Simulation summary

We ran r2SCAN+rVV10 on MnHfO3 (space group R-3) and found that its net magnetic moment μ is 0.00 μB/atom. We ran r2SCAN on tetragonal LiScFe$_{2}$O$_{4}$ (space group P4/mmm, tetragonal) and found that its net magnetic moment μ is 0.84 μB/atom. When CrMoO6 (space group P4/mmm) (on the lattice of WMoO6) is calculated with PBE, the net magnetic moment μ is 0.00 μB/atom. We ran PBE+U on monoclinic SrV$_{4}$O$_{8}$ (space group C2/m, monoclinic) and found that its net magnetic moment μ is 0.15 μB/atom. When tetragonal Sr$_{2}$FeTaO$_{6}$ (space group P4/mmm, tetragonal) ([100] axis strained by +1.5%, remaining dimensions unchanged) is calculated with r2SCAN, the net magnetic moment μ is 0.47 μB/atom. When orthorhombic CoNiB (space group Fmmm, orthorhombic) is calculated with PBEsol, the net magnetic moment μ is 0.18 μB/atom. When orthorhombic CoNiSn$_{2}$ (space group Pmm2, orthorhombic) (uniaxially strained by +1.2% along [100]) is calculated with rVV10, the net magnetic moment μ is 0.09 μB/atom. When a sheet of FeI2 is calculated with LDA, the net magnetic moment μ is 1.33 μB/atom.